| formula | symmetry | method | result |
|---|---|---|---|
| cubic Fr₂KCrCl₆ | Fm3̄m, #225 | r²SCAN+U+rVV10 | d_NN(Cr–Cl) 2.36 Å; d_NN(K–Cl) 2.96 Å; d_NN(Fr–Cl) 3.77 Å |
| rhombohedral HgInSCl | R3m, #160 | r²SCAN+rVV10 | d_NN(In–S) 2.50 Å; d_NN(In–Cl) 2.75 Å; d_NN(Hg–S) 3.63 Å |
| Li2RhOsO6 | R3 | r²SCAN | d_NN(Os–O) 1.88 Å; d_NN(Li–O) 1.90 Å; d_NN(Rh–O) 1.99 Å |
| hexagonal FeAl₆Ge₂ | P6̄2m, #189 | r²SCAN | d_NN(Fe–Al) 2.46 Å; d_NN(Al–Ge) 2.58 Å |
| hexagonal Pd₆In₂Te | P6̄2m, #189 | r²SCAN | d_NN(Pd–In) 2.65 Å; d_NN(Pd–Te) 2.67 Å |
| Fr3RbTe2O8 | P-3m1 | r²SCAN | d_NN(Te–O) 1.81 Å; d_NN(Rb–O) 2.83 Å; d_NN(Fr–O) 2.91 Å |
| orthorhombic Ba₂AuSnSe₅ | Cmc2₁, #36 | r²SCAN+rVV10 | d_NN(Au–Se) 2.46 Å; d_NN(Sn–Se) 2.64 Å; d_NN(Ba–Se) 3.22 Å |
| Cu2(OH)3Cl | C2/m | r²SCAN+U | d_NN(O–H) 0.97 Å; d_NN(Cu–O) 1.95 Å; d_NN(H–Cl) 2.10 Å |
| orthorhombic NiSnTe | Pca2₁, #29 | r²SCAN | d_NN(Ni–Te) 2.57 Å; d_NN(Ni–Sn) 2.62 Å |
| orthorhombic CeAmZr₂O₇ | Imma, #74 | r²SCAN+U | d_NN(Zr–O) 2.10 Å; d_NN(Am–O) 2.31 Å; d_NN(Ce–O) 2.33 Å |
| orthorhombic Cs₂PdBr₂Cl₂ | Cmmm, #65 | r²SCAN+rVV10 | d_NN(Pd–Cl) 2.32 Å; d_NN(Pd–Br) 2.46 Å; d_NN(Cs–Cl) 3.48 Å |
| tetragonal Ca₅Pd₂Bi | I4/mcm, #140 | r²SCAN | first-neighbor distance r(Pd–Pd) 2.77 Å; d_NN(Ca–Pd) 3.04 Å; d_NN(Ca–Bi) 3.39 Å |
| orthorhombic RbGd₂CuSe₄ | Cmcm, #63 | r²SCAN+rVV10 | d_NN(Cu–Se) 2.45 Å; d_NN(Gd–Se) 2.84 Å; d_NN(Rb–Se) 3.29 Å |
| CoNiPdPt | I-4m2 | r²SCAN | d_NN(Co–Pd) 2.61 Å; d_NN(Co–Pt) 2.61 Å; d_NN(Ni–Pd) 2.61 Å |
| monoclinic C₄H₁₁NO₄ | P2₁, #4 | r²SCAN+rVV10 | d_NN(H–O) 0.98 Å; d_NN(H–N) 1.03 Å; d_NN(C–H) 1.08 Å; d_NN(C–O) 1.26 Å |
| tetragonal Mn₃Fe | I4/mmm, #139 | r²SCAN | d_NN(Mn–Fe) 2.61 Å; first-neighbor distance r(Mn–Mn) 2.63 Å |